DFT results

Formula & Space group & Method & Result \\
\hline
Sr-Ca-Zn-Sn compound Sr$_2$CaZn$_3$Sn$_4$ & P$\bar{4}$m2, tetragonal & DFT (r2SCAN) & ε″ (interband, 3 eV) 16; ε″ (interband, 5 eV) 5.7 \\
TaSe (tantalum selenide) & R$\bar{3}$m, rhombohedral & r2SCAN+rVV10 & ε″ (interband, 0.5 eV) 4.3; ε″ (interband, 0.75 eV) 7.1; ε″ (interband, 1 eV) 8.1; ε″ (interband, 1.25 eV) 6.0; ε″ (interband, 1.5 eV) 8.0; ε″ (interband, 2 eV) 13 \\